DFT results

With a dielectric-dependent hybrid + SOC, we obtain for the β-Ga₂O₃/β-Al₀.₂₅In₀.₂₅Ga₁.₅O₃ interface, (001) orientation, at the in-plane lattice constant of β-Al₀.₂₅In₀.₂₅Ga₁.₅O₃ a conduction band offset ΔEc (positive if lower in β-Ga₂O₃) of 0.038 eV, a calculated band gap Eg of β-Ga₂O₃ of 4.896 eV and a calculated band gap Eg of β-Al₀.₂₅In₀.₂₅Ga₁.₅O₃ of 4.929 eV.

Calculations on Cmcm Ta3N5(110) on Fd-3m MgAl2O4(111) with r2SCAN+rVV10 yield a work of interfacial separation of 2.36 J m-2, a minimum distance across the interface d_min of 1.80 angstrom and a potential step due to the interface dipole of 3.29 eV.

With r2SCAN+rVV10, we obtain for FePt (001) [P4/mmm]/Ga₂AsP (001) [P4̄m2] [zincblende (100)] (remark: this method failed a lab check: work of separation) a work of interfacial separation of 2.48 J m-2.

With r2SCAN+rVV10, we obtain for AlAs (110) [F4̄3m]/HgI₂ (001) [P4₂/nmc] a work of interfacial separation of 0.45 J m-2, a minimum distance across the interface d_min of 2.53 angstrom and a potential step due to the interface dipole of 0.23 eV.

With r2SCAN+rVV10, we obtain for Ti₃AlN (100) [Pm3̄m]/BaZnOS (010) [Cmcm] a minimum distance across the interface d_min of 2.45 angstrom and a potential step due to the interface dipole of 0.94 eV.

Calculations on the Ta-ended tungsten carbide-structured TaN (101̄2)–TiAl (101) interface with r2SCAN+rVV10 yield an interfacial spacing d of 1.91 angstrom.

With r2SCAN with HSE06 band edges, we obtain for Zr₂Pd in contact with GaN (0001̄) (remark: this method failed its lab check) a Schottky barrier height for electrons of 0.38 eV and a Schottky barrier height for holes of 2.77 eV.

With r2SCAN+rVV10, we obtain for NiAs (101̄0) [P6₃/mmc]/LaS (100) [Fm3̄m] a work of interfacial separation of 1.80 J m-2, a minimum distance across the interface d_min of 2.90 angstrom and a contact potential difference Φ(NiAs) − Φ(LaS) of 3.07 eV.